Computed values

reduced-density amorphous InGaZnO4 (ρ = 5.53 g cm⁻³), Ga atom (bonded to 4 O; 2.60 Å from the defect) at interstitial H (charge -1; as a hydroxyl; nearest metals In at 2.5 Å, Ga at 2.5 Å, Ga at 2.6 Å, Zn at 2.6 Å and In at 3.1 Å); DFT (r2SCAN) (remark: not checked against measurements; a learned potential made the glass; metals trap two of the electrons, and in HSE06 such forms are almost never as stable as charge +1; includes a lasting rearrangement of the glass; without the cell's charged background, about 0.2 eV higher per unit of positive charge; with the core hole its sign may differ); initial-state contribution to the Ga 1s binding energy shift from the average over Ga atoms in the defect-free film: 0.21 eV; change in the atom's initial-state Ga 1s binding energy on introducing the defect: 0.35 eV